At the r2SCAN meta-GGA level, Zr6Cu16Al7 (#225) shows a mean Bader charge (Zr) of 1.40 e, a mean Bader charge (Cu) of -1.12 e and a mean Bader charge (Al) of 1.36 e.

At the r2SCAN meta-GGA level, Nb2S3 (C2/m) shows a mean Bader charge (Nb) of 1.53 e and a mean Bader charge (S) of -1.02 e.